Simulation summary

We ran DFT-PBE on monoclinic ordered Ga0.125Al0.875N in No. 6 and found that its volume is 10.8 Å³/atom.
We ran PW91 on A15 trimolybdenum silicide and found that its density of states within about 0.2 eV of the Fermi level is 0.493 states/eV per atom.
When Ti2Sn3O10 in Cmmm is calculated with rigid-ion Morse (force field), the elastic Debye temperature is 668.4 K.
When trigonal Mo1 S2 Se2 W1 in No. 156 is calculated with PW91 (remark: doubtful: it includes the strain energy of another functional's geometry), the formation energy is -0.72 eV/atom.
We ran BLYP on K2Te3 in Pnma (+3.6% shear strain between [010] and [001]) and found that its mean electron effective mass is 0.24 m_e.
We ran WC on orthorhombic MgFe2O4 (magnesium ferrite) in No. 63 and found that its theoretical band gap is 0.00 eV.
When inverse perovskite Ba3PbO in Pm-3m (-1.6% biaxial strain in the (001) plane) is calculated with DFT-PBEsol, the density is 6.714 g/cm³, the mean distance to the nearest neighbour is 2.911 Å, the shortest distance from Pb to its first shell of neighbours is 3.783 Å, the longest distance from Pb to its first shell of neighbours is 3.832 Å and the strain normal to the (001) plane is 0.942 %.
When delafossite AgInO2 in R-3m is calculated with HSE03, the theoretical band gap is 1.39 eV. In the lab, AgInO2 (R-3m) shows a band gap of 1.92 eV (α, delafossite).
We ran GW (G0W0 from PBE) on zinc-blende GaAs in F-43m (+6.75% shear strain between [110] and [001]) and found that its theoretical band gap is 0.27 eV. When unstrained GaAs (sphalerite, F-43m) is measured, the band gap is 1.42 eV (298 K).
We ran DFT-PBE on tetragonal As2 Ni2 Sr1 in No. 139 ((001) plane strained biaxially by +3%, remaining dimensions unchanged) (remark: without LO-TO splitting) and found that its highest zone-center phonon frequency is 202 cm-1.
When tetragonal Co5 Ni1 Ta2 Ti2 in No. 99 is calculated with DFT (r2SCAN), the density of states within about 0.2 eV of the Fermi level is 0.846 states/eV per atom, the spin polarisation near the Fermi level is 15.75 % and the largest spin moment on one atom is 1.463 μB.
When tetragonal O6 Pb1 Sn2 Sr1 in No. 121 is calculated with DFT-PBE, the volume is 13.8 Å³/atom.
When BP in Fmm2 is calculated with hybrid DFT (HSE06), the theoretical band gap is 0.59 eV. As measured, BP (adamantine, F-43m) has a band gap of 2.0 eV (300 K).
We ran PET-OMat-S (machine-learned potential) on HfRuTi2O8 in P2 and found that its volume is 12.4 Å³/atom.
When a 2D sheet of PtS2 (platinum(IV) sulfide) (+4% in-plane biaxial strain) is calculated with DFT-PBEsol, the mean electron effective mass is 0.40 m_e.
When orthorhombic zinc germanium dinitride in No. 33 (biaxially strained by +1% in the (001) plane) is calculated with PET-MAD-S 1.6 (machine-learned potential), the energy relative to the unstrained cell is 2.798 meV/atom and the mean in-plane stress, positive in tension is 3.879 GPa.